DFT results

At the a mean-field microkinetic model on rev-vdW-DF2 (worse than guessing on published processes) level, thermal ALD of molybdenum films on Mo(111) from MoCl$_4$, with NH$_3$ as the second reactant (doses: 10 Pa for 2 s then 100 Pa for 10 s, with 5 s purges) (remark: this model missed its lab check; saturation is unsure, as dense layers rebuild the surface; no growth of Mo; that may be false, as this functional puts deposition too far uphill) shows a net areal density of Mo atoms added per cycle at 300 °C of 0.13 atoms/nm².